Simulation summary

compound; functional; smallest cross-interface atomic separation [Å]; interface dipole [eV]
Pnma MoGe2(001) on I4/mmm Ca4Sb2O(001); r2SCAN+rVV10; 2.64; 1.56